{"formula": "amorphous SiO2 with 4.1×10¹⁴ OH/cm²", "case": "reaction O-H* + Si(NCO)4 → O-Si(NCO)3* + HNCO at a full inhibitor layer of (dimethylamino)trimethylsilane (bound by SiMe3(NMe2) + H* → SiC3H9* + C2H7N; 2.8 per nm²), less one molecule per cell,, supercell area 1.45 nm², p_gas = 10 Pa", "xc": "transition-state theory on optB88-vdW//r2SCAN+rVV10", "remark": "not checked against measurements; one patch of a glass that a learned potential made; the slab has a lower form; with estimated vibrations", "log₁₀ of the net reaction rate per surface site (s⁻¹) at 150 °C, side reactions ignored": -8.6, "log₁₀ of the net reaction rate per surface site (s⁻¹) at 250 °C, side reactions ignored": -7.5, "log₁₀ of the net reaction rate per surface site (s⁻¹) at 350 °C, side reactions ignored": -6.7}